{"formula": "Ti4PN2", "sg": "Cmcm", "xc": "r²SCAN", "D_calc [g cm⁻³]": 5.03, "formation energy with respect to competing phases [meV atom⁻¹]": 61, "cohesive energy [eV atom⁻¹]": 6.13, "density of states at the Fermi energy [per eV per atom]": 0.60}
{"formula": "imiterite (HgAg2S2)", "case": "(021) surface", "xc": "r²SCAN+rVV10", "surface energy per unit area [J m-2]": 0.52}
{"formula": "SnIrTh", "sg": "P-62m, hexagonal", "xc": "r²SCAN", "D_calc [g cm⁻³]": 13.24, "formation energy with respect to competing phases [meV atom⁻¹]": -132, "cohesive energy [eV atom⁻¹]": 6.41, "density of states at the Fermi energy [per eV per atom]": 0.22}
{"formula": "Al2MgTe4", "sg": "R-3m, rhombohedral", "xc": "rev-vdW-DF2", "volume [Å^3/atom]": 31.2}